When CoMn (Pm3̄m, cubic) is calculated with DFT-PBE, the magnetic moment is 2.0 μ_B/atom.
We ran MACE-MPA-0 (machine-learned potential) on Y₃LuO₆ (R3, rhombohedral) and found that its volume per atom is 15 Å³ per atom.
When Cu₂AuBi (F4̄3m, cubic) is calculated with DFT (r2SCAN) (remark: doubtful: the k-mesh, or the interpolation on it, may be too coarse), the near-Fermi-level density of states (DOS, window half-width ≈ 0.2 eV) is 0.449 states/eV per atom and the mean Fermi speed is 7.043 10⁵ m/s.
When NaCl-type cadmium sulfide is calculated with hybrid DFT (HSE06), the theoretical minimum direct band gap is 2.760 eV. Experimentally, CdS (P63mc) has a band gap of 2.4 eV (295 K).